r2SCAN meta-GGA predicts that Cd2Sn2PSb3 (space group C2) has a mean interatomic distance between tin and its 4 nearest neighbouring atoms of 2.762 Å.

HSE06 hybrid DFT gives a (11$\bar{2}$0)-oriented trigonal ordered Rb$_{0.5}$K$_{2.5}$As surface (space group P3m1) (8.7 Å slab) (remark: doubtful: it includes the strain energy of another functional's geometry) a surface energy per unit area of 0.24 J m⁻².